Computed values

| formula | case | theory | remark | result |
|---|---|---|---|---|
| the aqueous cleavage of the Si-Ge bond of SiF3-GeH3 (a cluster model of SiGe) by HF2⁻ | 3 further explicit waters, etchant at 1 mol/L, associative path | ωB97M-V/C-PCM//B3LYP-D4 | this method missed its lab check | ΔGRC relative to isolated reactants (T = 25 °C) 22.3 kJ mol⁻¹; Gibbs energy of activation Δ‡G for TS1 measured from the isolated reactants (formation of the Si-F bond, 25 °C) 24.9 kJ mol⁻¹; free energy of intermediate 1 (adduct) at 25 °C with respect to the separated reactants -12.3 kJ mol⁻¹; ΔG_TS2 (Si-F bond forming + H transfer, T = 25 °C, relative to the free reactants) 3.1 kJ mol⁻¹; G(INT2, adduct) − G(separated reactants) at 25 °C -6.8 kJ mol⁻¹; free energy at 25 °C of the third activated complex (cleavage of the Si-Ge bond) with the separated reactants taken as zero 33.4 kJ mol⁻¹ |
| isolated Cu atom on Co(0001) precovered with 1/4 monolayer of C | - | transition-state theory on r2SCAN+rVV10 with RPBE's prefactor | not checked against measurements; the added element's arrangement is assumed | jump rate per path along the easiest diffusion direction at 25 °C 7.4 s⁻¹; jump rate per path along the easiest diffusion direction at 100 °C 1600 s⁻¹; jump rate per path along the easiest diffusion direction at 250 °C 700000 s⁻¹; jump rate per path along the easiest diffusion direction at 400 °C 2.1e+07 s⁻¹ |